Simulation summary

GaAsO4 [C2221, #20]
functional: r2SCANh
computed minimum direct band gap: 5.22 eV
computed Eg^SOC: 5.22 eV
volumetric mass density: 3.88 g/cm^3
energy above the convex hull of competing phases: 13 meV atom⁻¹
experimental value: GaAsO4 (hexagonal, P3121): density = 4.2 g/cm³

Pd2LaSb2 [P4/nmm, #129], (100)-oriented surface
functional: r2SCAN
work function: 4.15 eV

Y8C3N [R-3m, #166]
functional: r2SCAN+rVV10
ΔHf: -0.65 eV per atom

Sc2Th [R-3m, #166]
functional: r2SCAN
computed band gap: 0.00 eV